Simulation summary

HSE run on TlHgRu2O8 (C2/m) finished: calculated bandgap = 0.37 eV
r²SCAN+rVV10 run on Sn2AsSe (I41/amd) finished: L* = 85, CIELAB a* = -4, yellowness (b*) = -3, metric chroma C*ab = 5
r²SCAN+U run on Sr2CoMnO6 (I4/mmm) finished: average volume per atom = 11.4 Å^3/atom
r²SCAN run on Y5Sc (P-62m) finished: average volume per atom = 32.2 Å^3/atom
r²SCAN run on TlBa2YO5 (Cmc21) finished: mean net atomic charge of Tl from Bader analysis = 1.40 e, mean net atomic charge of Ba from Bader analysis = 1.53 e, mean net atomic charge of Y from Bader analysis = 2.18 e, mean net atomic charge of O from Bader analysis = -1.33 e
r²SCAN run on Mg2PtSn2 (C2/m), 119Sn Mössbauer spectrum finished: mean isomer shift δ with respect to CaSnO3 or SnO2 = 1.94 mm/s
r²SCAN+rVV10 run on Zn2(O2)F4 (C2/m) finished: elastic stiffness C44 = 27.3 GPa, elastic stiffness C55 = 5.8 GPa, elastic stiffness C66 = 2.1 GPa, elastic stiffness C15 = 0.2 GPa, elastic stiffness C25 = 3.9 GPa, elastic stiffness C35 = 13.4 GPa
r²SCAN run on Ni4CuZn5 (P4/mmm) finished: shear modulus μ = 58.3 GPa, Young's modulus (Y) = 156 GPa, Poisson's ratio = 0.34, calculated density = 8.84 g/cc, bulk modulus −V(∂P/∂V) = 161 GPa, universal anisotropic index = 4.3
r²SCAN+rVV10 run on Pb3Sn4S8 (C2/m) finished: distance between the nearest tin and sulfur atoms = 2.59 Å, distance between the nearest lead and sulfur atoms = 2.91 Å
r²SCAN run on SrPtGaAl2 (I4mm) finished: 450 nm reflectance = 53 %, 550 nm reflectance = 65 %, 633 nm reflectance = 67 %, 650 nm reflectance = 68 %
r²SCAN run on LaMnAl11 (C2/m) finished: magnetization M = 0.00 μ_B/atom
r²SCAN run on Zr4Ga2CN (P-3m1) finished: imaginary dielectric function ε2 (interband only) at 0.5 eV = 29, imaginary dielectric function ε2 (interband only) at 0.75 eV = 29, imaginary dielectric function ε2 (interband only) at 1 eV = 30, imaginary dielectric function ε2 (interband only) at 1.25 eV = 25, imaginary dielectric function ε2 (interband only) at 1.5 eV = 23, imaginary dielectric function ε2 (interband only) at 2 eV = 21